With r²SCAN+rVV10, we obtain for Ir adatom at a close-packed Pt(100) step (remark: this method missed its lab check on metal adatoms; the program warned about an electronic state; functionals disagree on its spin; one such structure, met by chance) an adsorption energy relative to the gas-phase atom after incorporation into or restructuring of the surface of -6.459 eV.
With r²SCAN, we obtain for Zn_{In} in cubic indium oxide (In site with 6 O ligands, mean bond length 2.19 Å, net spin moment 1 μB when the charge is 0 and 0 μB when it is -1, metastable geometry at charge 0) (remark: the same atoms are lower as another defect; this method missed its lab check) an acceptor level (0/-) above Ev of 0.52 eV and an acceptor level (0/-) below Ec of 1.14 eV.
Calculations on the product complex of the gas-phase ligand exchange RuHCl3 + BH3 → RuH2Cl2 + BH2Cl (singlet) with ωB97X-D3(BJ) yield a Ru···B separation in the additional bonding contact between the reactants of 2.00 Å, a Mayer bond order (MBO) of the additional Ru–B bond linking the reactants of 0.87, a Ru···H separation in the additional bonding contact between the reactants of 1.75 Å, a Mayer bond order (MBO) of the additional Ru–H bond linking the reactants of 0.34, an interatomic distance of the additional H···H contact between the reactants of 1.01 Å and a Mayer BO of the additional intermolecular H-H bond between the reactants of 0.39.
With binary-encounter-Bethe (BEB) theory on G0W0 levels//ωB97X-D3(BJ), we obtain for gaseous CuS (name: copper monosulfide) (remark: not checked against measurements) a total EI cross section (70 eV) of 7.47 Å², a total EI cross section (100 eV) of 7.51 Å², a total EI cross section (200 eV) of 6.58 Å², a total EI cross section (500 eV) of 4.38 Å² and a total EI cross section (1000 eV) of 2.84 Å².